compound; symmetry; functional; Cr–neighbour distance averaged over the 3 closest atoms [angstrom]; Hf–neighbour distance averaged over the 3 closest atoms [angstrom]
Hf5Cr3Zn4N4; Cm; DFT (r2SCAN); 2.092; 2.207
Hf7CrZn4N4; Cm; DFT (r2SCAN); 2.102; 2.226